Calculated properties

ScAl3(110)/HgF2(110) interface
functional: r2SCAN+rVV10 with HSE06 band edges
remark: this method failed a lab check: a barrier's change between two metals on one substrate
Schottky barrier Φn: -0.468 eV
Schottky barrier Φp: 2.95 eV